Heusler Co2VSn(110) surface was studied in RPBE, where its adsorption energy of O by RPBE equals -1.218 eV.
Within rev-vdW-DF2, (NS2)8(AsF6)7(PF6) (C2/m) is found to have a net magnetic moment of 0.00 μB/atom.
La5Si3(10-11) surface (P6_3/mcm) was studied in r2SCAN+rVV10, where its work function equals 2.88 eV.
The (110) surface of P4O6 (I-43m) was studied in r2SCAN+rVV10, where its surface energy equals 0.07 J/m2.
Within r2SCAN, CaLa2Sb2 (P4/mbm) is found to have a bulk modulus of 52 GPa.
Within r2SCAN, Hf3ZrO(110) surface (Cm) is found to have a surface energy of 2.10 J/m2.
Within the study of a defect (r2SCAN, against HSE06's band edges), F on O's site in BaSr2O3 (P-3m1) is found to have a defect's formation energy in mid-gap, under the growth that favours it of -1.23 eV.
Within DD-r2SCANH with spin-orbit coupling, Ge2SiSe6 (I-42d) is found to have a computed band gap of 2.75 eV.
Within r2SCAN+rVV10, MgZnTe2 (P-4m2) is found to have a density of 4.66 g/cm³, an energy above competing phases of 21 meV/atom and a cohesive energy of 2.89 eV/atom.
ordered V2Ga0.5Al0.5N (P-6m2) was studied in r2SCAN, where its density equals 5.86 g/cm³, its energy above competing phases equals 46 meV/atom, its cohesive energy equals 5.22 eV/atom and its states at Fermi level equals 0.56 per eV per atom.
Within r2SCAN, the (001) surface of Ti5ON4 (Immm) is found to have a surface energy of 1.83 J/m2.
Within G0W0 with the Bethe-Salpeter equation (from r2SCAN), tetragonal Y2Ge2O7 is found to have a computed optical gap by G0W0 and the Bethe-Salpeter equation of 6.16 eV, an energy of the lowest direct exciton by G0W0 and the Bethe-Salpeter equation of 6.16 eV and a computed binding energy of the exciton that the optical gap counts of 0.54 eV.
Within HSE06 with spin-orbit coupling where it matters, at 300 K, Zn2GeO4 (R-3) is found to have a density-of-states mass of the electrons in HSE06 of 0.33 mₑ.
Ga2SiS (I-42d) was studied in HSE06, where its computed least direct gap equals 2.13 eV and its computed band gap with spin-orbit coupling equals 2.05 eV.
Zr5Sb3S (P6_3/mcm) was studied in r2SCAN, where its bulk modulus equals 123 GPa.
NaCl-type LaN was studied in r2SCAN+rVV10, where its net magnetic moment equals 0.00 μB/atom.
Ti2Ir6B (Fm-3m) was studied in r2SCAN, where its shear modulus equals 168 GPa and its Young's modulus equals 426 GPa.
Within r2SCAN+rVV10, Y5Se2S5 (C2/m) is found to have a computed band gap of 0.00 eV.
Cr3Al (Pm-3n) was studied in r2SCAN, where its formation energy equals 0.01 eV/atom.
Within r2SCAN+rVV10, Bi2SnTe4 (R-3m) is found to have a volume of 34.1 Å³/atom.
Within r2SCAN, the (0001) surface of Ba3GaN3 (P63/m) is found to have an ionization energy of 2.83 eV.
Zr3AlO (Pm-3m) was studied in r2SCAN+rVV10, where its formation energy equals -1.29 eV/atom.
Sc17TiB36 (R-3m) was studied in r2SCAN, where its net magnetic moment equals 0.00 μB/atom.
Within r2SCAN, Ca2MgAg3 (P21/m) is found to have a volume of 23.8 Å³/atom.